Simulation summary

DFT (r2SCAN) run on Nb12CrAl5C6 (space group P-62m) finished: density = 6.50 g/cm³, energy above competing phases = 51 meV/atom, cohesive energy = 6.54 eV/atom, states at Fermi level = 0.44 per eV per atom
DFT (r2SCAN) run on Zr4TaB2 (space group P21/m) finished: density = 7.93 g/cm³, energy above competing phases = 40 meV/atom, cohesive energy = 6.60 eV/atom, states at Fermi level = 0.53 per eV per atom
r2SCAN+U run on sodium cerium chloride (NaCe2Cl6) (space group P4_2/m) finished: density = 4.01 g/cm³, energy above competing phases = 150 meV/atom
DFT (r2SCAN) run on VMoCoAgZnSi (space group P1) finished: density = 8.38 g/cm³, energy above competing phases = 93 meV/atom, states at Fermi level = 0.54 per eV per atom